First-principles data

PBE+U gives AgCoZr2F11 [P-1] a net spin moment of 0.2 μB per atom.
PBE gives Ti2Mo2CN3 [P3m1] (-1.5% uniaxial strain along [0001], other dimensions held) (remark: doubtful) a net spin moment of 0.1 μB per atom.
r2SCAN predicts that ScCd3MnO6 [R-3c] has a net spin moment of 0.4 μB per atom.
LDA predicts that NiAg [Cmmm] has a net spin moment of 0.1 μB per atom.
vdW-DF2 predicts that dicobalt germanide [Pnma] (-1% biaxial strain in the (010) plane) has a net spin moment of 0.3 μB per atom.
PBE+U gives Ca5Ni2VO10 [I4/mmm] a net spin moment of 0.2 μB per atom.
r2SCAN gives ordered Ba0.5Sr0.5RuO3 [Imm2] a net spin moment of 0.4 μB per atom.
r2SCAN gives MnGeSb2TeSe4 [Cm] a net spin moment of 0.6 μB per atom.
LDA predicts that TiVO4 [I-4m2] (-1.5% biaxial strain in the (001) plane) has a net spin moment of 0.1 μB per atom.
PBE+rVV10L gives 1T-vanadium ditelluride a net spin moment of 0.2 μB per atom.
rev-vdW-DF2 predicts that MnTiO2Br2 [Pmm2] (+2% uniaxial strain along [100]) has a net spin moment of 0.8 μB per atom.
optB88-vdW predicts that CrPS3 [C2/m] has a net spin moment of 0.6 μB per atom.